Simulation summary

HSE06 hybrid DFT predicts that polar o-ZrO$_{2}$ co-doped on the cation sublattice with Ge (6.25%) and Ce (6.25%) (fully relaxed, single Zr$_{28}$Ge$_{2}$Ce$_{2}$O$_{64}$ SQS) (remark: not checked against measurements; the polar phase is strongly distorted) has a calculated energy gap (counting any defect levels) of 4.12 eV.